Calculated properties

We ran PBE on alpha-RuP₄ and found that its shear modulus G is 103 GPa and its elastic modulus (E) is 252 GPa.

When Zr₂O₃Te (space group P4/nmm) is calculated with r2SCAN+rVV10, the shear modulus G is 54 GPa and the elastic modulus (E) is 134 GPa.

We ran r2SCAN on GdNb₄Ge (space group Cmcm) and found that its shear modulus G is 49 GPa and its elastic modulus (E) is 131 GPa.

We ran r2SCAN on NbVNi₂Sn₂ (space group P6₃/mmc) and found that its shear modulus G is 76 GPa and its elastic modulus (E) is 197 GPa.

When Ta₂ReB₆ (space group P-6m2) is calculated with PBE, the shear modulus G is 240 GPa and the elastic modulus (E) is 567 GPa.

We ran r2SCAN+rVV10 on NaTi₂VO₆ (space group Cmcm) and found that its shear modulus G is 34 GPa and its elastic modulus (E) is 89 GPa.

When HoTa₄C₅ (space group R-3m) is calculated with PBE, the shear modulus G is 194 GPa and the elastic modulus (E) is 471 GPa.

We ran r2SCAN on ThZnSnO (space group P4/nmm) and found that its shear modulus G is 46 GPa and its elastic modulus (E) is 119 GPa.